Simulation summary

Calculations on monoclinic TeS$_5$ (space group #5) with HSE06 hybrid DFT yield a theoretical band gap of 2.2 eV.
Calculations on Ti9N (space group P-3m1) with r2SCAN meta-GGA yield a density of 4.65 g/cm³, an energy above competing phases of 58 meV/atom, a cohesive energy of 5.07 eV/atom and a states at Fermi level of 1.00 per eV per atom.